Computed values

- HfGeSiS6 (space group P2, monoclinic): SevenNet-l3i5 (machine-learned potential) atomic volume 33.4 Å³ per atom